binary-encounter-Bethe (BEB) theory on Hartree-Fock orbitals with an ωB97M-V threshold run on gaseous iPr-amd, name: the neutral radical of the N,N'-diisopropylacetamidinato ligand (remark: not checked against measurements) finished: total electron ionization cross section at 10 eV = 0.190 Å², total electron ionization cross section at 12 eV = 0.636 Å², total electron ionization cross section at 15 eV = 2.21 Å²
binary-encounter-Bethe (BEB) theory on G0W0 levels//ωB97X-D3(BJ) run on gaseous TiHCl2, name: dichlorohydridotitanium (remark: not checked against measurements) finished: total electron ionization cross section at 10 eV = 0.0175 Å², total electron ionization cross section at 12 eV = 0.141 Å², total electron ionization cross section at 15 eV = 1.69 Å², total electron ionization cross section at 20 eV = 4.44 Å², total electron ionization cross section at 30 eV = 7.84 Å², total electron ionization cross section at 50 eV = 10.4 Å²